First-principles data

Compound; Space group; Case; Theory; Remark; ΔE_f [eV]
Al1 Ga2 Sc2; #127; Al_{Sc}⁰ defect, 30-atom cell, from the pure elements; LDA; doubtful: it includes the strain energy of another functional's geometry; 2.05